{"formula": "alpha-PbO2-type SnO2", "sg": "Pbcn, #60", "case": "(1 0 0)-oriented surface, thickness t = 9.5 Å", "experiment": "SnO2 (P42/mnm): electron affinity = 4.9 eV", "xc": "PBE", "electron affinity χ [eV]": 6.6}
{"formula": "B6C3SeS2", "case": "two-dimensional crystal", "xc": "SCAN", "remark": "doubtful", "electron affinity χ [eV]": 3.3}
{"formula": "Bi2Sb2S3Te3", "case": "two-dimensional crystal", "xc": "HSE06", "remark": "doubtful", "electron affinity χ [eV]": 5.0}
{"formula": "cadmium sulfide CdS", "sg": "P63mc, #186", "case": "(10-10)-oriented surface, thickness t = 10.9 Å", "experiment": "CdS (wurtzite, P63mc): electron affinity = 4.73 eV", "xc": "PBEsol", "electron affinity χ [eV]": 4.7}
{"formula": "In2Ga3As5", "sg": "C2", "case": "(100) surface, 18.5 Å film", "xc": "PBE", "electron affinity χ [eV]": 3.8}
{"formula": "litharge (PbO)", "case": "two-dimensional crystal, 2 layers thick", "xc": "r2SCAN", "electron affinity χ [eV]": 2.1}
{"formula": "ordered Cd0.5Hg0.5S", "sg": "Pca21, #29", "case": "(1 0 0)-oriented surface, thickness t = 3.6 Å", "xc": "HSE06@PBE", "electron affinity χ [eV]": 3.9}
{"formula": "Cd3SeS2", "sg": "Cmc21, #36", "case": "(1 1 0)-oriented surface, thickness t = 18.8 Å", "xc": "PBEsol", "electron affinity χ [eV]": 4.6}
{"formula": "Ga3In2PAs4", "sg": "I-4m2, #119", "case": "(1 0 0)-oriented surface, thickness t = 4.1 Å", "xc": "PBEsol", "electron affinity χ [eV]": 3.9}
{"formula": "hafnium tin selenide HfSn2Se6", "sg": "C2/m, #12", "case": "two-dimensional crystal, layer count 1", "xc": "PBE+D3(BJ)", "electron affinity χ [eV]": 5.5}
{"formula": "Cd2AsPSe6", "case": "neutral Se-on-Cd antisite (site 2 of 2) in a sheet, 30-atom cell", "xc": "WC", "remark": "doubtful", "electron affinity χ [eV]": 4.9}
{"formula": "K2NaAlAs2", "sg": "Ibam", "case": "(010) surface, 15.1 Å film", "xc": "PBE", "electron affinity χ [eV]": 1.3}